Calculated properties

| Crystal | Symmetry | System | Method | Remark | Result |
|---|---|---|---|---|---|
| BaAg2HfSe4(100) | I222 | thickness t = 10.0 Å | sX-LDA | - | electron affinity (EA) 5.0 eV |
| ZrWN2 | P-6m2 | - | r2SCAN+rVV10 | doubtful | electronic DOS in a window of about ±0.4 eV centered on the Fermi energy 0.366 states/eV per atom |
| Y5CuGa4(101) | P4/mmm | thickness t = 13.7 Å | r2SCAN | - | electronic DOS in a window of about ±0.2 eV centered on the Fermi energy 0.641 states/eV per atom |
| Ti2WCuAl8 | Amm2 | gallium substituting for aluminum (next to 8 Al, 1 Cu, 2 Ti and 1 W), site fraction 1/24 | HSE06 | - | substitution energy 0.1 eV |
| V4MoCr3 | Pmmm | neutral chromium-site vacancy (14-fold site), 32 atoms per supercell, pure elements as reference | TM | doubtful: it includes the strain energy of another functional's geometry | defect formation enthalpy ΔHf 3.3 eV |
| CuAlF6 | R-3 | - | PBEsol | - | onset energy of strong light absorption (abs. coeff. 10/μm) 1.349 eV; optical reflectance for 589 nm light 36.50 %; index of refraction at 589 nm 1.785; k at 589 nm 1.868; index of refraction at 193 nm 1.251; k at 193 nm 0.013 |
| HfZr4C2N3 | I4mm | titanium substituting for zirconium (site 3 of 4), site fraction 1/20 | HSE06 | - | electronic DOS in a window of about ±0.4 eV centered on the Fermi energy 0.216 states/eV per atom |
| Zr8N2O(010) | C2/m | thickness t = 7.6 Å | HSE06 | - | electronic DOS in a window of about ±0.2 eV centered on the Fermi energy 0.474 states/eV per atom |
| TiS2I2 | P-1 | free-standing 2D crystal, 1-layer-thick film | vdW-DF-C09 | - | IP 5.7 eV |
| ReTe2 | - | neutral tellurium-site vacancy (site 3 of 4) in a sheet, simulation box of 36 atoms | TASK | - | electron affinity (EA) 3.5 eV |
| AcLaTl2Te4 | P2/m | - | SevenNet-l3i5 (machine-learned potential) | - | ΔHf -1.2 eV/atom |
| Hf4ZrS4Se6 | Cm | - | optB88-vdW | - | calculated bandgap 0.6 eV |
| V3MoRu12 | Imm2 | - | PBEsol | - | crystal density 11.33 g cm⁻³; average nearest-neighbor distance ⟨dNN⟩ 2.588 Å; lattice parameter a 5.401 Å; lattice constant b 8.504 Å; lattice parameter c 9.332 Å; avg. distance from V to its 12 NNs 2.657 Å |
| Cs3Na3As2 | R-3m | silicon substituting for arsenic, site fraction 1/8 | LDA | - | net μ_spin per cell 1.041 μB; largest local spin magnetic moment μ_spin 0.741 μB |
| Ti2Sn3Se10 | P-1 | aluminum substituting for tin (site 2 of 2), site fraction 1/6 | rVV10 | - | substitution energy -0.8 eV |
| BeCN2 | I-42d | germanium substituting for nitrogen, site fraction 1/24 | r2SCAN | - | net μ_spin per cell 1 μB; largest local spin magnetic moment μ_spin 0.081 μB |
| CoPdNi(100) | C2/m | thickness t = 10.6 Å | r2SCAN+rVV10 | - | work function Φ 4.7 eV |
| TiNb2Cu | P4mm | (110) surface, 9.2 Å film | LDA | - | electronic DOS in a window of about ±0.2 eV centered on the Fermi energy 1.098 states/eV per atom |
| Sn2PO4Cl | Ama2 | sulfur substituting for oxygen (site 3 of 3), site fraction 1/24 | HSE06 | - | calculated largest eigenvalue gap in the neighborhood of the Fermi level 3.894 eV; calculated E_LUMO − E_HOMO 3.894 eV |
| CaYSeS | R3m | neutral calcium antisite on the yttrium site, simulation box of 28 atoms | LDA | - | electronic DOS in a window of about ±0.4 eV centered on the Fermi energy 0.327 states/eV per atom |
| ScNiF5 | C2/c | neutral fluorine-site vacancy (3-fold site), simulation box of 28 atoms | HSE06 | not the ground state | calculated largest eigenvalue gap in the neighborhood of the Fermi level 3.006 eV; calculated E_LUMO − E_HOMO 3.006 eV; net μ_spin per cell 7 μB; largest local spin magnetic moment μ_spin 1.804 μB |
| YAl3N4 | Pm-3m | - | PBEsol | - | V/N 10 Å³ per atom |
| Nb2V3Mo2 | R-3m | - | SevenNet-0 (machine-learned potential) | - | elastic constant C44 34.87 GPa; Hill-averaged Poisson ratio 0.423; longitudinal acoustic velocity (polycrystalline average) 5.451 km s⁻¹; transverse wave speed cT in a polycrystalline solid 1.989 km s⁻¹; θD from the mean sound velocity 269.0 K |
| wolframite-type NiMoO4 | P2/c | tantalum substituting for molybdenum, site fraction 1/4 | AM05 | doubtful | net μ_spin per cell 7.072 μB |